Simulation summary

PBEsol predicts that a neutral O vacancy (next to 1 Nb) in high-temperature tetragonal niobium oxyphosphate (28-atom cell) has a net magnetic moment of the simulation cell (spin only) of 2 μ_B.

r2SCAN gives substitutional N on the O site (next to 2 Ge and 1 Sn) in ordered Ge0.5Sn0.5O2 in Cmmm (1 in 16) a net magnetic moment of the simulation cell (spin only) of 1 μ_B and a largest on-site spin moment of 0.639 μ_B.

PBEsol gives a neutral Zn antisite on the S site in zinc-blende ZnS in F-43m (32-atom cell) (remark: doubtful) a net magnetic moment of the simulation cell (spin only) of 2 μ_B.

r2SCAN+rVV10 gives substitutional La on the Ti site in half-Heusler TiPtSn (1 in 8) (remark: doubtful: the moment doesn't fit the electron count, so bands are partly filled on this k-mesh) a net magnetic moment of the simulation cell (spin only) of 0.789 μ_B and a largest on-site spin moment of 0.099 μ_B.

HSE06 predicts that As substituting for Se in Janus SnSSe in P3m1 (16.7% As) (remark: doubtful) has a net magnetic moment of the simulation cell (spin only) of 0.000 μ_B and a largest on-site spin moment of 0.000 μ_B.

r2SCAN predicts that substitutional C on the N site (site 2 of 6) in Y3Sc2AlN6 in P3m1 (5.56% C) has a net magnetic moment of the simulation cell (spin only) of 0.961 μ_B and a largest on-site spin moment of 0.296 μ_B.

SCAN gives a neutral Zr vacancy in ordered Hf0.5Zr0.5S2 in P-3m1 (24-atom cell) (remark: doubtful: the moment doesn't fit the electron count, so bands are partly filled on this k-mesh) a net magnetic moment of the simulation cell (spin only) of 3.778 μ_B and a largest on-site spin moment of 0.409 μ_B.

rSCAN gives Pb substituting for Al in MgInAlO4 in R3m (1 in 4) (remark: doubtful) a net magnetic moment of the simulation cell (spin only) of 0.121 μ_B and a largest on-site spin moment of 0.025 μ_B.

r2SCAN+D3(BJ)-ATM gives substitutional Si on the As site (site 2 of 3) in ordered GaP0.4As0.6 in R3m (1 in 12) (remark: doubtful) a net magnetic moment of the simulation cell (spin only) of 0.447 μ_B and a largest on-site spin moment of 0.049 μ_B.

RPBE gives substitutional Cl on the O site (next to 1 Ti and 2 Zr) in ordered Zr0.5Ti0.5O2 in Pmc2_1 (1 in 16) a net magnetic moment of the simulation cell (spin only) of 1 μ_B and a largest on-site spin moment of 0.401 μ_B.

PBEsol gives substitutional Cu on the Zn site (site 2 of 2) in ordered Mg0.2Zn0.8O in I4/mmm (1 in 20) a net magnetic moment of the simulation cell (spin only) of 1 μ_B and a largest on-site spin moment of 0.575 μ_B.

TPSS gives substitutional In on the Zn site (next to 4 Se) in MgZn3S2Se2 in P3m1 (1 in 12) (remark: doubtful: the moment doesn't fit the electron count, so bands are partly filled on this k-mesh) a net magnetic moment of the simulation cell (spin only) of 0.668 μ_B and a largest on-site spin moment of 0.153 μ_B.

LDA gives substitutional Ti on the Cr site in spinel cadmium chromium selenide (25% Ti) (remark: doubtful: the moment doesn't fit the electron count, so bands are partly filled on this k-mesh) a net magnetic moment of the simulation cell (spin only) of 9.851 μ_B and a largest on-site spin moment of 2.839 μ_B.

PBEsol predicts that a neutral N vacancy in ordered Ga0.25Al0.75N in P-43m (32-atom cell) has a net magnetic moment of the simulation cell (spin only) of 0.989 μ_B and a largest on-site spin moment of 0.057 μ_B.

PBE gives a neutral Ga vacancy (site 1 of 2) in defect chalcopyrite CdGa2Se4 in I-4 (35-atom cell) a net magnetic moment of the simulation cell (spin only) of 1 μ_B and a largest on-site spin moment of 0.121 μ_B.

LDA predicts that substitutional Cl on the O site (4-fold site) in H2FeSO5 in C2/c (1 in 20) has a net magnetic moment of the simulation cell (spin only) of 15 μ_B and a largest on-site spin moment of 3.418 μ_B.

PBE+D3(BJ) gives As substituting for Se in β-GaSe in P63/mmc (1 in 16) (remark: doubtful) a net magnetic moment of the simulation cell (spin only) of 0.207 μ_B and a largest on-site spin moment of 0.024 μ_B.

r2SCAN+D3(BJ)-ATM predicts that substitutional F on the O site in rutile (titanium dioxide) (1 in 16) (remark: doubtful) has a net magnetic moment of the simulation cell (spin only) of 0.299 μ_B and a largest on-site spin moment of 0.040 μ_B.

revPBE predicts that the neutral As self-interstitial in In2GaP2As in Imm2 (30-atom cell) (remark: doubtful) has a net magnetic moment of the simulation cell (spin only) of 1.003 μ_B.

LDA gives substitutional N on the C site (site 2 of 6) in TiSiC2 in P3m1 (1 in 24) (remark: doubtful) a net magnetic moment of the simulation cell (spin only) of 0.332 μ_B and a largest on-site spin moment of 0.035 μ_B.

PBEsol gives a neutral Sn vacancy in rutile tin dioxide (24-atom cell) a net magnetic moment of the simulation cell (spin only) of 3.998 μ_B and a largest on-site spin moment of 0.609 μ_B.

PBE gives a neutral Na vacancy (site 3 of 3) in Na5AgF6 in P2/m (24-atom cell) a net magnetic moment of the simulation cell (spin only) of 1 μ_B and a largest on-site spin moment of 0.307 μ_B.

MS2 predicts that a neutral Na vacancy in jadeite (NaAlSi2O6) in C2/c (40-atom cell) has a net magnetic moment of the simulation cell (spin only) of 1 μ_B and a largest on-site spin moment of 0.155 μ_B.

r2SCAN gives a neutral H vacancy in a sheet of lithium hydroxide (LiOH) (24-atom cell) a net magnetic moment of the simulation cell (spin only) of 1 μ_B and a largest on-site spin moment of 0.763 μ_B.